harmonic transition-state theory on rev-vdW-DF2 gives the decomposition of adsorbed Al(acac)Cl to adsorbed Al(acac) and an adsorbed chlorine atom on the Al/Ir-terminated (110) surface of IrAl (acac: acetylacetonate) (remark: this method missed its lab check on barriers) a log10 of the forward rate constant in s⁻¹ at 200 °C of 5.7, a log10 of the forward rate constant in s⁻¹ at 300 °C of 7.4, a log10 of the forward rate constant in s⁻¹ at 400 °C of 8.6 and a log10(k_rev/s⁻¹) at 300 °C, per site at unit coverages of 9.3.
harmonic transition-state theory on r2SCAN+rVV10//rev-vdW-DF2 gives MoO2(NH3)Cl2(ad) → MoO2(NH3)Cl(ad) + Cl(ad) on β-Mo2N(001) (Mo/N-terminated) (remark: the same calculation in rev-vdW-DF2 missed its lab check on barriers) a log10 of the forward rate constant in s⁻¹ at 200 °C of 9.3, a log10 of the forward rate constant in s⁻¹ at 300 °C of 9.9, a log10 of the forward rate constant in s⁻¹ at 400 °C of 10.4 and a log10(k_rev/s⁻¹) at 300 °C, per site at unit coverages of 12.0.